{"compound": "monoclinic HfO2", "system": "Ni atom occupying a Hf lattice site (NiHf), charge +1, spin 1/2, about C1 symmetry, nucleus: O with 1 Ni at 1.85 Å and 2 Hf at 2.10 to 2.14 Å, 2.55 Å from the atom with the most spin", "method": "HSE06 hybrid DFT", "remark": "a lower, rearranged state exists; the ground state is unsure", "net p spin on the atom (in its PAW sphere) [electrons]": 0.033}
{"compound": "alpha-Al2O3", "space_group": "R-3c", "system": "N atom occupying an O lattice site (NO), charge 0, spin 1/2, about C2 symmetry, nucleus: N with 4 Al at 1.89 to 2.02 Å, part of the defect and with the most spin", "method": "HSE06 hybrid DFT", "net p spin on the atom (in its PAW sphere) [electrons]": 0.525}
{"compound": "alpha-quartz SiO2", "space_group": "P3221", "system": "Cu on Si's site, charge -1, spin 1, about C2 symmetry, nucleus: O with 1 Si at 1.59 Å and 1 Cu at 1.82 Å, 1.82 Å from the atom with the most spin, mean of 2 alike", "method": "HSE06 hybrid DFT", "net p spin on the atom (in its PAW sphere) [electrons]": 0.202}
{"compound": "beta-Si3N4", "system": "Au interstitial (Au_i), charge 0, spin 1/2, about C3h symmetry, nucleus: N with 3 Si at 1.75 to 1.77 Å, 2.54 Å from the atom with the most spin, mean of 3 alike", "method": "HSE06 hybrid DFT", "net p spin on the atom (in its PAW sphere) [electrons]": 0.055}
{"compound": "monoclinic InGaZnO4", "space_group": "P2/m", "system": "F–Li defect pair (FO–LiZn), Ga and Zn ordered in rows, charge +1, spin 1/2, on the O site with 3 In and 1 Zn at a mean 2.12 Å, about Cs symmetry, nucleus: O with 1 Ga at 1.93 Å and 3 In at 2.20 to 2.29 Å, 2.73 Å from the atom with the most spin, mean of 2 alike", "method": "HSE06 hybrid DFT", "net p spin on the atom (in its PAW sphere) [electrons]": 0.036}
{"compound": "Si2N2O", "space_group": "Cmc21", "system": "Al on Si's site next to a vacancy of N, charge +1, spin 1/2, about C1 symmetry, nucleus: O with 2 Si at 1.59 to 1.66 Å, 1.59 Å from the atom with the most spin", "method": "HSE06 hybrid DFT", "remark": "this charge is never the stable one; not fully relaxed", "net p spin on the atom (in its PAW sphere) [electrons]": 0.033}
{"compound": "baddeleyite (ZrO2)", "system": "interstitial Zr (Zr_i), charge -1, spin 1/2, about C1 symmetry, nucleus: O with 4 Zr at 2.10 to 2.30 Å, 2.21 Å from the atom with the most spin", "method": "HSE06 hybrid DFT", "net p spin on the atom (in its PAW sphere) [electrons]": 0.013}